Calculated properties

DFT-r2SCAN gives an Al atom occupying a Sn lattice site in Sn2In2AgAu7 [#12] (1 in every 4 substituted) (remark: doubtful) a DOS near EF (about ±0.4 eV) of 0.363 states/eV per atom. DFT-PBEsol predicts that a (11-20)-oriented surface of GaInTe [#156] (film thickness 6.2 Å) has a γ_surf of 0.33 J/m^2.